Simulation summary

cerium cobalt tin germanide (CeCo2SnGe) (I4mm)
functional: PBE
maximum local spin moment: 0.541 Bohr magnetons

bismuth ruthenium iron oxide (Bi2RuFeO6) (R3)
functional: PBEsol
maximum local spin moment: 3.598 Bohr magnetons